r²SCAN gives Y5Ir4Ge10 (space group P4/mbm) a 4p orbital population per Ge atom (occupied states) of 2.8 and a Ge 4p-band center vs. EF (occupied states) of -3.43 eV.
r2SCAN+rVV10 gives C12H11CdN5O6 (space group P-1, No. 2) a 2p orbital population per N atom (occupied states) of 2.9, a VBM-referenced center of mass of the occupied N 2p partial DOS of -5.04 eV, a 1s orbital population per H atom (occupied states) of 0.7 and a VBM-referenced center of mass of the occupied H 1s partial DOS of -5.60 eV.
r2SCAN+rVV10 predicts that C6H15Cu6NS5 (space group P-1) has a 2p orbital population per N atom (occupied states) of 3.8, a VBM-referenced center of mass of the occupied N 2p partial DOS of -4.95 eV, a 1s orbital population per H atom (occupied states) of 0.6, a VBM-referenced center of mass of the occupied H 1s partial DOS of -6.20 eV, a 3d orbital population per Cu atom (occupied states) of 9.7 and a VBM-referenced center of mass of the occupied Cu 3d partial DOS of -2.01 eV.
r²SCAN predicts that Ru3MoV4 (space group Pmmm, No. 47) has a 3d orbital population per V atom (occupied states) of 3.8, a V 3d-band center vs. EF (occupied states) of -2.64 eV, a 4d orbital population per Mo atom (occupied states) of 5.4, a Mo 4d-band center vs. EF (occupied states) of -2.80 eV, a 4d orbital population per Ru atom (occupied states) of 7.3 and a Ru 4d-band center vs. EF (occupied states) of -3.52 eV.
r2SCAN+rVV10 predicts that Au2MgF12 (space group P-4m2, No. 115) has a 5d orbital population per Au atom (occupied states) of 7.9, a VBM-referenced center of mass of the occupied Au 5d partial DOS of -5.29 eV, a 2p orbital population per F atom (occupied states) of 5.5 and a VBM-referenced center of mass of the occupied F 2p partial DOS of -2.51 eV.
r2SCAN+rVV10 predicts that C3HI2NS (space group P2_1/c, No. 14) has a 2p orbital population per C atom (occupied states) of 2.5, a VBM-referenced center of mass of the occupied C 2p partial DOS of -4.88 eV, a 1s orbital population per H atom (occupied states) of 0.6, a VBM-referenced center of mass of the occupied H 1s partial DOS of -6.31 eV, a 2p orbital population per N atom (occupied states) of 3.4 and a VBM-referenced center of mass of the occupied N 2p partial DOS of -4.11 eV.
r²SCAN gives PdRh2Mg2Sc5 (space group P4/mbm, No. 127) a 3d orbital population per Sc atom (occupied states) of 1.8, a Sc 3d-band center vs. EF (occupied states) of -1.82 eV, a 4d orbital population per Rh atom (occupied states) of 8.5, a Rh 4d-band center vs. EF (occupied states) of -2.82 eV, a 4d orbital population per Pd atom (occupied states) of 9.3 and a Pd 4d-band center vs. EF (occupied states) of -3.62 eV.
r²SCAN gives HgAgAc (space group P-6m2, No. 187) a 6d orbital population per Ac atom (occupied states) of 2.5, an Ac 6d-band center vs. EF (occupied states) of -2.27 eV, a 5f orbital population per Ac atom (occupied states) of 0.4, an Ac 5f-band center vs. EF (occupied states) of -2.40 eV, a 4d orbital population per Ag atom (occupied states) of 9.8 and an Ag 4d-band center vs. EF (occupied states) of -4.96 eV.
r²SCAN gives In3PdSc4 (space group P4/mmm, No. 123) a 3d orbital population per Sc atom (occupied states) of 1.8, a Sc 3d-band center vs. EF (occupied states) of -1.78 eV, a 4d orbital population per Pd atom (occupied states) of 9.3, a Pd 4d-band center vs. EF (occupied states) of -3.81 eV, a 5s orbital population per In atom (occupied states) of 1.2 and an In 5s-band center vs. EF (occupied states) of -5.93 eV.
r²SCAN gives Al2Ir2Co2FeTi (space group P-4m2, No. 115) a 5d orbital population per Ir atom (occupied states) of 8.1, an Ir 5d-band center vs. EF (occupied states) of -3.78 eV, a 3p orbital population per Al atom (occupied states) of 2.6 and an Al 3p-band center vs. EF (occupied states) of -4.23 eV.
r2SCAN+rVV10 gives NaYAt4 (space group P2/m) a 4d orbital population per Y atom (occupied states) of 1.8, a VBM-referenced center of mass of the occupied Y 4d partial DOS of -2.08 eV, a 6p orbital population per At atom (occupied states) of 5.4 and a VBM-referenced center of mass of the occupied At 6p partial DOS of -1.49 eV.
r²SCAN predicts that ZnAu4Sc2Y (space group R-3m, No. 166) has a 3d orbital population per Zn atom (occupied states) of 10 and a Zn 3d-band center vs. EF (occupied states) of -7.52 eV.